* (101) face of alpha-cristobalite SiO2 carrying 4.9 hydroxyls per square nanometre as single silanols, surface O atom (bonded to 2 Si; 1.3 Å below the surface's top heavy atom; one of 4 alike): PBEsol ΔSCF on r2SCAN+rVV10 geometries (remark: its lab check passed, but had no case like this) core-level O 1s binding energy (from the vacuum level, calibrated to one measured line) 538.13 eV, core-level O 1s binding-energy shift (relative to the substrate's own line) 0.19 eV